We ran r2SCAN+rVV10 on PbGeClF₃ (space group P3m1) and found that its calculated minimum direct energy gap is 3.32 eV.
When Cs2TeSe4 (space group C2/m) is calculated with r2SCAN+rVV10, the calculated minimum direct energy gap is 1.35 eV.
We ran HSE on AgNa₂As (space group Cmcm) and found that its calculated minimum direct energy gap is 1.22 eV, its ρ_calc is 4.09 g/cm^3 and its decomposition energy ΔEd (compound minus competing phases) is -57 meV atom⁻¹.
When Cs₂H₂S (space group P4mm) is calculated with HSE, the calculated minimum direct energy gap is 4.15 eV.
We ran HSE on InNaSeS (space group R3m) and found that its calculated minimum direct energy gap is 2.28 eV, its ρ_calc is 4.59 g/cm^3 and its decomposition energy ΔEd (compound minus competing phases) is 21 meV atom⁻¹.
We ran HSE on KMg4BiAs2 (space group P4/mmm) and found that its calculated minimum direct energy gap is 1.26 eV.
When LiYSiO4 (space group Pna21) is calculated with r²SCAN, the calculated minimum direct energy gap is 5.61 eV.
When LiCdInO3 (space group C2/m) is calculated with HSE, the calculated minimum direct energy gap is 2.69 eV.
We ran HSE on Zn₃Rb₃H₂F₇ (space group Pmmm) and found that its calculated minimum direct energy gap is 4.88 eV.
We ran HSE on Al₂NaKS₄ (space group I4̄) and found that its calculated minimum direct energy gap is 4.56 eV.
When ThHfCN₄ (space group P3m1) is calculated with HSE, the calculated minimum direct energy gap is 3.23 eV.
We ran r²SCAN on orthorhombic calcium metagermanate perovskite and found that its calculated minimum direct energy gap is 2.96 eV.
We ran r²SCAN on zirconium disulfate (space group P3̄m1) and found that its calculated minimum direct energy gap is 4.40 eV.
When NaHf2N3 (space group Cmcm) is calculated with HSE, the calculated minimum direct energy gap is 1.63 eV and the ρ_calc is 8.04 g/cm^3.
When thallium bismuth disulfide (space group R3̄m) is calculated with HSE, the calculated minimum direct energy gap is 0.83 eV and the calculated band gap including spin-orbit coupling is 0.26 eV. Measurements on it find a band gap of 0.4 eV.
When lithium aluminum hexafluoride (space group C2/m) is calculated with r²SCAN, the calculated minimum direct energy gap is 9.34 eV.